Simulation summary

Q: What does HSE06 give for holes in PrPt2 (Fd-3m)?
A: The maximum power factor per unit relaxation time (PF/τ) at 300 K is 5.0 ×10¹⁰ W/(m K² s), the maximum power factor per unit relaxation time (PF/τ) at 600 K is 14 ×10¹⁰ W/(m K² s) and the maximum power factor per unit relaxation time (PF/τ) at 900 K is 24 ×10¹⁰ W/(m K² s).

Task: estimate the HSE06 + SOC result for valence-band holes in Cu$_2$ZnO$_4$ (I4$_1$/amd).
Answer: maximum power factor per unit relaxation time (PF/τ) at 300 K 37 ×10¹⁰ W/(m K² s), maximum power factor per unit relaxation time (PF/τ) at 600 K 49 ×10¹⁰ W/(m K² s) and maximum power factor per unit relaxation time (PF/τ) at 900 K 54 ×10¹⁰ W/(m K² s)

Q: What does r2SCAN + SOC give for mobile electrons in YIrGe$_2$ (Immm) (remark: The undoped crystal's own electrons and holes change the coefficient by 10 μV/K or more up to 10²¹ per cm³ at 300 K, up to 10²¹ at 600 K and up to 10²¹ at 900 K, and the second set's often at heavier doping and lower temperature too. Those values hang on the overlap, and on giving electrons and holes the same relaxation time. HSE06 gives these bands no gap)?
A: The maximum power factor per unit relaxation time (PF/τ) at 300 K is 0.39 ×10¹⁰ W/(m K² s) and the maximum power factor per unit relaxation time (PF/τ) at 600 K is 1.5 ×10¹⁰ W/(m K² s).

Q: What does r2SCAN + SOC give for electrons in InS (P63/mmc)?
A: The maximum power factor per unit relaxation time (PF/τ) at 600 K is 13 ×10¹⁰ W/(m K² s) and the maximum power factor per unit relaxation time (PF/τ) at 900 K is 30 ×10¹⁰ W/(m K² s).

Task: estimate the HSE06 + SOC result for electrons in K2P3 (Fmmm).
Answer: peak τ-scaled power factor σS²/τ at 300 K under the constraint abs(S) ≥ 100 μV K⁻¹ 4.2 ×10¹⁰ W/(m K² s)

Q: What does r2SCAN + SOC give for valence-band holes in K$_2$Cu$_2$GeS$_4$ (P2/c)?
A: The maximum power factor per unit relaxation time (PF/τ) at 300 K is 18 ×10¹⁰ W/(m K² s), the maximum power factor per unit relaxation time (PF/τ) at 600 K is 20 ×10¹⁰ W/(m K² s) and the maximum power factor per unit relaxation time (PF/τ) at 900 K is 19 ×10¹⁰ W/(m K² s).

Q: What does HSE06 + SOC give for mobile electrons in CaTa$_4$O$_{11}$ (P6$_3$22)?
A: The maximum power factor per unit relaxation time (PF/τ) at 300 K is 10 ×10¹⁰ W/(m K² s).

Q: What does HSE06 + SOC give for electrons in LaY3(BO3)4 (R32)?
A: The peak τ-scaled power factor σS²/τ at 300 K under the constraint abs(S) ≥ 100 μV K⁻¹ is 3.0 ×10¹⁰ W/(m K² s) and the peak τ-scaled power factor σS²/τ at 600 K under the constraint abs(S) ≥ 100 μV K⁻¹ is 7.4 ×10¹⁰ W/(m K² s).

Q: What does r2SCAN + SOC give for electrons in Ca4Ti3O10 (Pbca)?
A: The maximum power factor per unit relaxation time (PF/τ) at 300 K is 9.7 ×10¹⁰ W/(m K² s), the maximum power factor per unit relaxation time (PF/τ) at 600 K is 22 ×10¹⁰ W/(m K² s) and the maximum power factor per unit relaxation time (PF/τ) at 900 K is 38 ×10¹⁰ W/(m K² s).

Q: What does HSE06 + SOC give for holes in BaNb2O3(PO4)2 (R-3c) (remark: The holes are so heavy that they may hop rather than move in bands, which the calculation assumes)?
A: The maximum power factor per unit relaxation time (PF/τ) at 300 K is 6.8 ×10¹⁰ W/(m K² s), the maximum power factor per unit relaxation time (PF/τ) at 600 K is 9.7 ×10¹⁰ W/(m K² s) and the maximum power factor per unit relaxation time (PF/τ) at 900 K is 11 ×10¹⁰ W/(m K² s).

Task: estimate the r2SCAN + SOC result for mobile electrons in Ba$_3$AlSb$_3$ (Cmce) (remark: The undoped crystal's own electrons and holes change the coefficient by 10 μV/K or more up to 10¹⁸ per cm³ at 600 K and up to 10¹⁹ at 900 K, and the second set's often at heavier doping and lower temperature too. Those values hang on the gap, and on giving electrons and holes the same relaxation time. r2SCAN usually makes a gap too narrow. HSE06 gives these bands a gap of 0.80 eV).
Answer: peak τ-scaled power factor σS²/τ at 600 K under the constraint abs(S) ≥ 100 μV K⁻¹ 11 ×10¹⁰ W/(m K² s)

Task: estimate the HSE06 + SOC result for valence-band holes in Ba$_4$InSbO$_8$ (Cmmm).
Answer: maximum power factor per unit relaxation time (PF/τ) at 300 K 9.1 ×10¹⁰ W/(m K² s), maximum power factor per unit relaxation time (PF/τ) at 600 K 18 ×10¹⁰ W/(m K² s) and maximum power factor per unit relaxation time (PF/τ) at 900 K 24 ×10¹⁰ W/(m K² s)

Q: What does HSE06 + SOC give for valence-band holes in tetragonal PtO?
A: The peak τ-scaled power factor σS²/τ at 300 K under the constraint abs(S) ≥ 100 μV K⁻¹ is 3.4 ×10¹⁰ W/(m K² s).

Task: estimate the r2SCAN+U + SOC result for valence-band holes in TiGeO$_3$ (I4/m).
Answer: maximum power factor per unit relaxation time (PF/τ) at 900 K 29 ×10¹⁰ W/(m K² s)

Task: estimate the r2SCAN + SOC result for holes in vaterite-type YBO3 (C2/c).
Answer: maximum power factor per unit relaxation time (PF/τ) at 600 K 25 ×10¹⁰ W/(m K² s) and maximum power factor per unit relaxation time (PF/τ) at 900 K 27 ×10¹⁰ W/(m K² s)

Task: estimate the HSE06 + SOC result for mobile electrons in ordered GeTe$_{0.5}$Se$_{0.5}$ (R$\bar{3}$m).
Answer: maximum power factor per unit relaxation time (PF/τ) at 300 K 100 ×10¹⁰ W/(m K² s), maximum power factor per unit relaxation time (PF/τ) at 600 K 320 ×10¹⁰ W/(m K² s) and maximum power factor per unit relaxation time (PF/τ) at 900 K 540 ×10¹⁰ W/(m K² s)